crystal & symmetry & theory & remark & highest-frequency Γ mode without LO–TO splitting [cm^-1] \\
\hline
InAlPAs & R3m & PET-OMAD-S (machine-learned potential) & without LO-TO splitting & 411 \\